Computed values

formula, space group, case, method, remark, result
InTiF5 (010), Imm2, 13.4 Å slab, PBEsol, -, average distance from each atom to its closest neighbor 1.945 Å; geometric slab thickness excluding atomic radii 12.30 Å; minimum interatomic distance 1.775 Å
Ca2Cr3O8, C2/m, "neutral point defect Cr_Ca, 26-atom simulation cell, with respect to the elemental phases", vdW-DF-cx, doubtful: it includes the strain energy of another functional's geometry, defect formation enthalpy ΔH_f 4.38 eV
MoMnAs (110), F-43m, 11.9 Å slab, PET-OMat-S (machine-learned potential), -, surface energy per unit area 1.81 J m⁻²
Nb2Ni2GeSi (010), Pmc21, 7.1 Å slab, HSE06, -, theoretical band gap 0.00 eV
Cs2LiCoC6N6, Fm-3m, "neutral N-on-C antisite, 32-atom cell", PBEsol+DMFT, -, largest long-lived d-shell local moment in the paramagnetic state 0.691 μB; instantaneous d-shell moment (maximum over sites) 1.349 μB
W2Mo2S5Te3, P3m1, "neutral point defect V_Te (site 1 of 3), supercell size: 48 atoms", r²SCAN+rVV10, -, theoretical HOMO-LUMO energy gap ΔE_HL 0.000 eV
Zr2SeTe3, P-3m1, "sheet, 2 ML", r²SCAN+D3(BJ), -, work function 5.06 eV
Sr2OTe, Cmcm, -, vdW-DF-cx, doubtful: it includes the strain energy of another functional's geometry, ΔH_f -2.27 eV per atom